{"compound": "In3AlAsSb3", "space_group": "Amm2", "method": "r²SCAN", "remark": "without LO-TO splitting", "highest optical phonon frequency at Γ [cm-1]": 314}
{"compound": "CsZnBiF6", "space_group": "P312", "system": "-1.5% biaxial strain in the (10-10) plane", "method": "r²SCAN+D4", "cell volume per atom [Å³/atom]": 20.4}